DFT results

Te5Se (1 0 0) surface in C2, monoclinic, 17.5 Å thick film by PW91 (remark: doubtful: it includes the strain energy of another functional's geometry) -> surface energy σ 0.4 J/m²